Within N12, CsRbC$_2$N$_2$ (Pmm2, orthorhombic) (remark: doubtful: the cell and its end members may not have kept one structure) is found to have a mixing enthalpy with respect to Pmmn RbCN and Pmmn CsCN of 8.852 meV atom⁻¹.